Simulation summary

monoclinic ordered NbAs$_{0.5}$P$_{0.5}$(010) surface [Pc], 14.3 Å film
functional: PET-OMAD-S (machine-learned potential)
surface energy per unit area: 1.99 J m-2

orthorhombic In$_2$GaNAs$_2$(100) surface [Imm2], 5.8 Å film
functional: DFT (PBEsol)
surface energy per unit area: 0.54 J m-2